r²SCAN predicts that Ca4Zr3V8WO32 (space group Cm) has a formation energy from the elements of -2.93 eV per atom.
r²SCAN+rVV10 predicts that BaPb3O4 (space group P-3m1) has a formation energy from the elements of -1.58 eV per atom.
r²SCAN predicts that TiGeO4 (space group P-421m) has a formation energy from the elements of -2.52 eV per atom.
r²SCANh gives Ca₂CdN₂ (space group I4/mmm) a formation energy from the elements of -0.65 eV per atom.
r²SCAN+rVV10 gives Hf₂Te₃ (space group R3̄) a formation energy from the elements of -0.91 eV per atom.
r²SCAN+rVV10 gives Sr₃MgCd₃ (space group C2/m) a formation energy from the elements of -0.27 eV per atom.
r²SCAN predicts that PtSi15B8P8 (space group C2) has a formation energy from the elements of -0.17 eV per atom.
r²SCAN+rVV10 predicts that YCuIn (space group P6̄2m) has a formation energy from the elements of -0.51 eV per atom.
HSE predicts that MgTa₂O₆ (magnesium tantalate) (space group P4₂/mnm) has a formation energy from the elements of -2.97 eV per atom.
HSE gives Bi₂(SeO₃)₃ (bismuth selenite) (space group P2₁/c) a formation energy from the elements of -0.94 eV per atom. Experiment gives Bi2(SeO3)3 (phase not stated) a formation enthalpy of -1403.2 kJ/mol (298 K).
r²SCAN predicts that wulfenite (PbMoO4) (space group I41/a) has a formation energy from the elements of -1.98 eV per atom. In the lab, it shows a formation enthalpy of -1051.9 kJ/mol (wulfenite, 298.15 K).
r²SCAN gives LaTiTaO₆ (space group Pna2₁) a formation energy from the elements of -3.49 eV per atom.
r²SCAN predicts that MnFe₁₅P₆₄ (space group C2) has a formation energy from the elements of -0.32 eV per atom.
r²SCAN gives Na2Ti2Sb2O (space group I4/mmm) a formation energy from the elements of -1.25 eV per atom.
r²SCAN gives La₂Ni₄GeP₃ (space group P4mm) a formation energy from the elements of -0.98 eV per atom.
r²SCANh predicts that Sc₃Zr₄N₈ (space group C2/m) has a formation energy from the elements of -1.92 eV per atom.
r²SCAN gives Ag₈Cu₈Hg₈MnGe₇S₃₂ (space group I4̄) a formation energy from the elements of -0.34 eV per atom.
r²SCAN predicts that TaW7 (space group R-3m) has a formation energy from the elements of -0.06 eV per atom.
r²SCAN gives Ru3Ir7 (space group C2/m) a formation energy from the elements of -0.04 eV per atom.
r²SCAN predicts that Gd₄Te₇ (space group P4̄m2) has a formation energy from the elements of -1.47 eV per atom.
r²SCAN gives NdTe3 (space group Cmcm) a formation energy from the elements of -1.15 eV per atom.
r²SCAN gives Fe3GaAl2 (space group P4/mmm) a formation energy from the elements of -0.20 eV per atom.
r²SCAN+rVV10 predicts that CsY₃Cu₂Te₆ (space group C2/m) has a formation energy from the elements of -1.27 eV per atom.
r²SCAN predicts that MnFe3Ga2 (space group C2/c) has a formation energy from the elements of -0.09 eV per atom.
r²SCAN gives WBe₃ (space group R3̄m) a formation energy from the elements of -0.22 eV per atom.
r²SCAN gives LiW12Rh60 (space group Imm2) (no spin) a formation energy from the elements of -0.16 eV per atom.
r²SCAN+rVV10 gives pyrochlore lutetium pyrogermanate a formation energy from the elements of -2.92 eV per atom.
r²SCAN+rVV10 gives HfSi2O6 (space group C2/c) a formation energy from the elements of -3.29 eV per atom.
r²SCAN+rVV10 predicts that LaTe₂ (lanthanum ditelluride) (space group Pma2) has a formation energy from the elements of -1.64 eV per atom.
r²SCAN gives KNdO₂ (space group R3̄m) a formation energy from the elements of -2.85 eV per atom.
r²SCAN predicts that ScMg2Ag (space group Cmcm) has a formation energy from the elements of -0.14 eV per atom.
r²SCAN gives Sm₈Pd₇SnSb₁₆ (space group I4̄m2) (non-spin-polarized) a formation energy from the elements of -0.88 eV per atom.